First-principles data

| crystal | system | method | remark | result |
|---|---|---|---|---|
| bare Ru(0001) | reaction Ru(dmbd)(CO)3 → Ru(dmbd)(CO)3* (between the inhibitors; Ru(dmbd)(CO)3 = tricarbonyl(2,3-dimethylbutadiene)ruthenium) at a full inhibitor layer of pyridine (bound by pyridine → pyridine*; 2.5 per nm²), 1.57 nm² cell | r2SCAN+rVV10 | not checked against measurements; other bonds change too; the inhibitors move aside, over an unknown barrier | ΔE<sub>rxn</sub> (separated reactants → adsorbed products) -2.82 eV |
| surface reaction AlH(ads) → Al(ads) + H(ads) on Ir(111) | - | RPBE//rev-vdW-DF2 | this method puts whole depositions too far uphill | ΔE of reaction with adsorbates at infinite separation 0.13 eV |